DFT results

formula & space group & method & basal-plane hole effective mass [mₑ] & c-axis hole effective mass [mₑ] \\
\hline
rhombohedral B2H6Ra & R3m, No. 160 & r²SCAN+rVV10 & 5.8 & 0.58 \\